Calculated properties

Task: estimate the r2SCAN result for Cu at the Σ7 (321)[-111] symmetric tilt grain boundary in fcc Rh (1.23 solute atoms per nm²) (remark: this method missed its lab check).
Answer: segregation energy from its most stable site in bulk Rh (negative if bound) (most stable site) -0.19 eV